Computed values

With optB88-vdW//rev-vdW-DF2, we obtain for the reaction Al(N(CH3)2)(Me-amd)* → Al(N(CH3)2)* + Me-amd* on Al-terminated θ-CuAl2(001) (Me-amd: N,N'-dimethylacetamidinate) (remark: the same calculation in rev-vdW-DF2 missed its lab check) an Ea from the adsorbed reactant of 0.73 eV.
With rev-vdW-DF2, we obtain for SiF2(a) → SiF(a) + F(a) on the Ir(111) facet (remark: this method missed its lab check) an Ea from the adsorbed reactant of 1.28 eV and an apparent activation energy relative to the gas-phase reactant of -1.88 eV.
With RPBE//rev-vdW-DF2, we obtain for the reaction cyclo[CCHCHCHCH]* → cyclo[CCHCCHCH]* + H* on N-terminated ε-TaN(10-11) an Ea from the adsorbed reactant of 1.89 eV.
With rev-vdW-DF2, we obtain for SiI2CH3* → CH3* + SiI2* on Si-terminated tetragonal MoSi2(112) (remark: this method missed its lab check; only an estimate, as no saddle converged) an Ea from the adsorbed reactant of 1.01 eV.
Calculations on the reaction Rh(C2H4)2(Cp)* → Rh(C2H4)2* + (Cp)* on Si-terminated MnP-type RhSi(011) (axes b < a < c) with r²SCAN+rVV10//rev-vdW-DF2 (remark: the same calculation in rev-vdW-DF2 missed its lab check; DFT didn't follow the whole path; the saddle is mainly another motion than the bond's breaking) yield an Ea from the adsorbed reactant of 0.65 eV and an apparent activation energy relative to the gas-phase reactant of -0.47 eV.
With r²SCAN+rVV10//rev-vdW-DF2, we obtain for AlCl2I* → AlCl2* + I* on the Al-terminated Al3Ta(110) surface (remark: the same calculation in rev-vdW-DF2 missed its lab check) an Ea from the adsorbed reactant of 0.50 eV and an apparent activation energy relative to the gas-phase reactant of -2.05 eV.
With RPBE//rev-vdW-DF2, we obtain for SiH2F2(a) → SiH2F(a) + F(a) on the (110) face of CsCl-prototype RuSi terminated by both Ru and Si (remark: it probably has a faster way to split) an Ea from the adsorbed reactant of 1.29 eV and an apparent activation energy relative to the gas-phase reactant of 0.35 eV.
With RPBE//rev-vdW-DF2, we obtain for cyclo[C(C(C)(CH2))CCHC(CH3)(O)CHCH]_ad → cyclo[C(C(C)(CH2))CCC(CH3)(O)CHCH]_ad + H_ad on the (10-11) surface of Ru an Ea from the adsorbed reactant of 0.62 eV.
With RPBE//rev-vdW-DF2, we obtain for CHOH(a) → HCO(a) + H(a) on the Mo(111) facet an Ea from the adsorbed reactant of 0.44 eV.
With optB88-vdW//rev-vdW-DF2, we obtain for the reaction NiCp(NO)* → Ni(Cp)* + NO* on Ni/Si-terminated NiSi(010) (axes b < a < c) (remark: the same calculation in rev-vdW-DF2 missed its lab check) an Ea from the adsorbed reactant of 0.28 eV and an apparent activation energy relative to the gas-phase reactant of -2.65 eV.
Calculations on the reaction ZnCl* → Zn* + Cl* on W(110) with rev-vdW-DF2 (remark: this method missed its lab check; the saddle is mainly another motion than the bond's breaking) yield an Ea from the adsorbed reactant of 0.02 eV.
Calculations on the reaction Al(Me-amd)Cl* → Al(Me-amd)* + Cl* on Al-terminated RuAl(100) (Me-amd: N,N'-dimethylacetamidinate) with RPBE//rev-vdW-DF2 yield an Ea from the adsorbed reactant of 0.51 eV.
With optB88-vdW//rev-vdW-DF2, we obtain for CCHCO* → CHC* + CO* on Co(0001) (remark: the same calculation in rev-vdW-DF2 missed its lab check) an Ea from the adsorbed reactant of 0.57 eV.
With optB88-vdW//rev-vdW-DF2, we obtain for WF3_ads → WF2_ads + F_ads on silicon-terminated tetragonal WSi2(112) (remark: the same calculation in rev-vdW-DF2 missed its lab check; further bonds break past the saddle) an Ea from the adsorbed reactant of 0.02 eV.
Calculations on C2H2* → 2 CH* on Al-terminated Al3Ti(110) with r²SCAN+rVV10//rev-vdW-DF2 (remark: the same calculation in rev-vdW-DF2 missed its lab check) yield an Ea from the adsorbed reactant of 0.82 eV and an apparent activation energy relative to the gas-phase reactant of -1.58 eV.
Calculations on the reaction cyclo[C(C)CCHCHCH]* → cyclo[CCCHCHCH]* + C* on Al/Ni-terminated NiAl(110) with rev-vdW-DF2 (remark: this method missed its lab check) yield an Ea from the adsorbed reactant of 0.94 eV.
With r²SCAN+rVV10//rev-vdW-DF2, we obtain for CH3NH2_ad → CH3NH_ad + H_ad on δ-Ni2Si (100) (Ni-terminated, axes b < a < c) (remark: the same calculation in rev-vdW-DF2 missed its lab check) an Ea from the adsorbed reactant of 1.45 eV and an apparent activation energy relative to the gas-phase reactant of -0.14 eV.
Calculations on the reaction CH3* → CH2* + H* on Si-terminated CoSi2(111) with r²SCAN+rVV10//rev-vdW-DF2 (remark: the same calculation in rev-vdW-DF2 missed its lab check) yield an Ea from the adsorbed reactant of 0.67 eV.
Calculations on CHNH* dissociation into HCN* and H* on the Si-terminated C49-TiSi2(021) surface (a < c < b) with RPBE//rev-vdW-DF2 yield an Ea from the adsorbed reactant of 1.05 eV.
With rev-vdW-DF2, we obtain for the reaction CH3CH2CH* → CH3CH2C* + H* on Ni(111) (remark: this method missed its lab check; the saddle is mainly another motion than the bond's breaking) an Ea from the adsorbed reactant of 0.15 eV.
With r²SCAN+rVV10//rev-vdW-DF2, we obtain for the surface reaction Sc(cyclo[CCHCHCHCH])(ads) → Sc(ads) + cyclo[CCHCHCHCH](ads) on Al3Sc(111) (Al/Sc termination) (remark: the same calculation in rev-vdW-DF2 missed its lab check; the saddle has no imaginary mode on a rigid slab; the program warned about an electronic state; a much lower path may exist; DFT didn't follow the whole path) an Ea from the adsorbed reactant of 2.02 eV.
Calculations on the reaction Al(C2H5)I2* → Al(C2H5)I* + I* on Al-terminated γ-TiAl(110) with optB88-vdW//rev-vdW-DF2 (remark: the same calculation in rev-vdW-DF2 missed its lab check) yield an Ea from the adsorbed reactant of 0.03 eV and an apparent activation energy relative to the gas-phase reactant of -1.94 eV.
With r²SCAN+rVV10//rev-vdW-DF2, we obtain for CH3C(CH2)(CH3)NH2* decomposition to CH3C(CH2)2NH2* + H* over Mo/N-terminated β-Mo2N(001) (remark: the same calculation in rev-vdW-DF2 missed its lab check) an Ea from the adsorbed reactant of 0.66 eV.
Calculations on the reaction SiC* → C* + Si* on Co/Si-terminated CoSi(100) with r²SCAN+rVV10//rev-vdW-DF2 (remark: the same calculation in rev-vdW-DF2 missed its lab check; the slab's lower magnetic state isn't used) yield an Ea from the adsorbed reactant of 1.05 eV.